NaLiBa2Ca4N2 in #38; PBE+D3(BJ) (remark: doubtful: it includes the strain energy of another functional's geometry); energy of mixing from NaLiBa6N2 and NaLiCa6N2 in the P-6m2 structure 17.36 meV/atom